DFT results

HSE06 hybrid DFT run on Al2CaSe4 (space group I-4) finished: computed least direct gap = 4.04 eV
r2SCAN meta-GGA run on Mn2Pa3 (space group P-1) finished: computed band gap = 0.00 eV
r2SCAN meta-GGA run on BiNSm3 (space group Pm-3m) finished: volume = 24.1 Å³/atom
GW (G0W0 from r2SCAN) run on AlLiS2 (space group Pna21), start: r²SCAN finished: computed band gap = 6.33 eV
r2SCAN meta-GGA run on Bi2EuS4 (space group R-3m) (remark: the magnetic order is undecided) finished: largest atomic moment = 6.75 μB, magnetisation = 0.43 T, size of the spin polarisation at Fermi level = 82 %, lead of parallel spins over the best other order = 0.0 meV per magnetic atom
DFT (PBE) run on ScRh2Si (space group Pnma) finished: formation energy = -1.00 eV/atom
r2SCAN meta-GGA run on Er7Po2Si2 (space group Imm2) finished: density = 9.19 g/cm³, energy above competing phases = 58 meV/atom, states at Fermi level = 0.51 per eV per atom
r2SCAN meta-GGA run on Nb3Co3Be2P (space group P-62m) finished: volume = 12.2 Å³/atom
r2SCAN meta-GGA run on AsFeSe (space group P2/m) finished: volume = 16.2 Å³/atom
DFT (PBE) run on Ba3Sb3U (space group R3c) finished: formation energy = -0.79 eV/atom
r2SCAN meta-GGA run on BCo4U (space group P6/mmm) finished: formation energy = -0.20 eV/atom
DFT (PBE) run on Nb6RhSb (space group Pm-3) finished: volume = 17.9 Å³/atom